{"compound": "ZrMnGa5", "space_group": "P4/mmm", "method": "DFT (r2SCAN)", "DOS near E_F (about ±0.4 eV) [states/eV per atom]": 0.385, "spin polarisation near the Fermi level [%]": -7.59, "maximum atom-resolved spin moment [Bohr magnetons]": 2.738}
{"compound": "InSiTe3", "system": "sheet", "method": "hybrid DFT (HSE06)", "calculated largest spacing between adjacent energy levels near the Fermi level [eV]": 1.526, "calculated ε(lowest unoccupied) − ε(highest occupied) [eV]": 1.526}
{"compound": "B2 CsAu", "system": "mercury incorporated on the gold sublattice, substituted fraction x = 1/16", "method": "DFT (r2SCAN)", "remark": "doubtful", "substitution energy [eV]": 0.41}
{"compound": "KPO₂F₂", "space_group": "Pnma", "system": "neutral vacancy on the phosphorus sublattice, 24-atom host supercell, chemical potentials taken from the elemental phases", "method": "DFT (PBEsol)", "formation enthalpy [eV]": 10.30}
{"compound": "Sn₄SbP₂(112̄0) surface", "space_group": "R3̄m", "system": "10.2 Å slab", "method": "DFT (PBEsol)", "surface energy [J/m2]": 0.52}
{"compound": "Ti2CuAl3", "space_group": "P63/mmc", "method": "EAM (force field)", "remark": "doubtful: it relaxed to a cell whose proportions differ from the given one's by over 8%", "min. optical phonon freq. at Γ (imag. as negative) [cm^-1]": -49.07}
{"compound": "La3Bi2S", "space_group": "P-3m1", "system": "C substituting for S, 1 in 4", "method": "DFT (r2SCAN)", "substitution energy [eV]": 5.04}
{"compound": "Ba₂Sr₃Ga₅Sn", "space_group": "P6̄m2", "method": "hybrid DFT (HSE06)", "remark": "doubtful", "DOS near E_F (about ±0.4 eV) [states/eV per atom]": 0.235}
{"compound": "SrCaSb(100) surface", "space_group": "I4/mmm", "system": "9.7 Å slab", "method": "hybrid DFT (HSE06)", "E_vac − E_VBM [eV]": 2.65}
{"compound": "ZnHfO₃", "space_group": "Pnma", "method": "hybrid DFT (HSE06)", "calculated E_g [eV]": 4.74}
{"compound": "RuTlF₆", "space_group": "R3̄", "method": "DFT (PBEsol)", "calculated largest spacing between adjacent energy levels near the Fermi level [eV]": 0.951, "calculated ε(lowest unoccupied) − ε(highest occupied) [eV]": 0.951}
{"compound": "Hf₆ZnSn₂(101̄0) surface", "space_group": "P6̄2m", "system": "6.6 Å slab", "method": "DFT (PBEsol)", "work function [eV]": 4.05}